With PBEsol, we obtain for Rb3PTe4 (#217) a reciprocal of the direction-averaged inverse hole effective mass of 0.987 m₀, an elastic tensor component C11 of 22.39 GPa, an elastic tensor component C12 of 5.38 GPa and an elastic tensor component C44 of -2.57 GPa. Calculations on BiPTe2S (#10) with MS1 (remark: doubtful: the gap is so narrow that the bands may be inverted) yield a reciprocal of the direction-averaged inverse hole effective mass of 0.259 m₀.